Compound	System	Functional	Remark	Result
non-crystalline In–Ga–Zn oxide with [In]:[Ga]:[Zn] = 1:4:1	metal with the most spin at an O vacancy holding one H (charge 0; with one electron trapped on metals)	LAK on r2SCAN geometries	not checked against measurements; a learned potential made the glass; the isotropic part lacks core polarization; such forms are almost never the stable ones; some sites may ionize in a larger cell; some sites have a separate and much higher structure than the next lower charge's	isotropic ⁶⁹Ga hyperfine coupling (mean over the 4 sites where it's bonded to 4 O) 2749 MHz
amorphous Ga-Zn oxide (Ga:Zn = 5:1)	Ga atom (neighbours O at 1.87, 1.88 and 1.91 Å; nearest metal Zn at 2.96 Å; 1.92 Å from the defect) with the most spin in its sphere at an O vacancy holding one H (charge 0; as H on metal; the missing O was bonded to 2 Ga and 2 Zn; nearest metals Zn at 1.8 Å, Ga at 1.9 Å, Ga at 2.0 Å, Zn at 2.2 Å and Ga at 3.3 Å)	LAK on r2SCAN geometries	not checked against measurements; a learned potential made the glass; it may ionize in a larger cell; the isotropic part lacks core polarization; this form is never the stable one in HSE06	isotropic hyperfine parameter for ⁶⁹Ga 4075 MHz; ⁶⁹Ga hyperfine tensor principal component with the smallest absolute value 3998 MHz; principal value of A(⁶⁹Ga) with the second-largest magnitude 4000 MHz; largest-magnitude principal component of the gallium-69 hyperfine interaction 4227 MHz